Formula & System & Functional & Remark & Result \\
\hline
amorphous indium-gallium oxide (1:5 In:Ga) & Ga atom (bonded to 4 O at 1.79 to 1.89 Å) (the lower in coupling of 2 such), no defects, quench #6 & r2SCAN meta-GGA & such values missed their lab check; a learned potential made the glass & ⁷¹Ga C_Q -20.3 MHz; quadrupolar asymmetry parameter η_Q 0.44 \\
a-Ga2O3 & Ga atom (bonded to 5 O; 3.77 Å from the defect) at an O vacancy holding two H (charge +2; as one H on metal and a hydroxyl; the missing O was bonded to 3 Ga; nearest metals Ga at 1.8 Å, Ga at 1.8 Å, Ga at 2.3 Å, Ga at 2.9 Å and Ga at 3.3 Å) & HSE06 on r²SCAN geometries & such values missed their lab check; a learned potential made the glass & ⁷¹Ga C_Q -11.1 MHz \\